* Sr3Cu2O6 (I4/mmm, #139): r²SCAN largest spin moment within a sphere 0.68 μB
* Sr10Fe5WMo4O30 (P-1, #2): r2SCAN+U distance to the next valence band of its spin 0.27 eV
* YGa2Sb (P4/mmm, #123): r²SCAN mean Bader basin volume (Y) 16.0 Å³, mean Bader basin volume (Ga) 21.3 Å³, mean Bader basin volume (Sb) 29.3 Å³
* Ca2Au5Ga4 (Fmmm): r²SCAN electrons per atom (filled shells, Au 5d) 9.6, band centre from the Fermi level (filled shells, Au 5d) -5.16 eV, electrons per atom (filled shells, Ga 4s) 1.4, band centre from the Fermi level (filled shells, Ga 4s) -6.73 eV, electrons per atom (filled shells, Ga 4p) 2.6, band centre from the Fermi level (filled shells, Ga 4p) -3.48 eV
* MgRhF5 (C2/c, #15): r²SCAN electron mass (along c) 1.0 m_e, electron mass (along b) 12 m_e, electron mass (normal to the bc plane) 35 m_e
* Hf2Cu2Al (P4/mbm, #127): r²SCAN colour CIELAB (L*) 80, colour CIELAB (a*) 0.00, colour CIELAB (b*) 3, colour CIELAB (C*) 3
* BaAu4Sn4 (C2/m, #12): r²SCAN plasma frequency 4.27 eV, rms Fermi velocity 6.33 ×10⁵ m/s, resistivity times mean free path 18.6 ×10⁻¹⁶ Ω m², lowest plasma frequency 3.31 eV, highest plasma frequency 5.01 eV, resistivity times mean free path along best axis 13.3 ×10⁻¹⁶ Ω m²
* Ti5Fe4Co (P4/mmm, #123): r2SCAN+SOC magnetic anisotropy constant 0.045 MJ/m³, magnetic anisotropy energy 0.0072 meV per magnetic atom, spin magnetisation 0.10 T
* NiPt3Cu2 (P4/mmm, #123): r²SCAN states at Fermi level with spin-orbit coupling 0.75 per eV per atom, cohesive energy with spin-orbit coupling 4.77 eV/atom
* MgPd5Zn2 (I4/mmm, #139): r²SCAN volume 15 Å³/atom
* BaSrGe (Pnma, #62): r²SCAN mean Bader basin volume (Ba) 33.5 Å³, mean Bader basin volume (Sr) 23.1 Å³, mean Bader basin volume (Ge) 52.9 Å³
* thermessaite (K2Al(SO4)F3): r2SCAN shifted to the HSE06 gap onset of direct absorption at 1 per μm 9.32 eV, computed onset above band gap 1.35 eV, onset of direct absorption at 10 per μm 9.99 eV, direct absorption at 589 nm 0.00 per μm, efficiency of an ideal solar cell 0.5 μm thick by direct absorption 0.0 %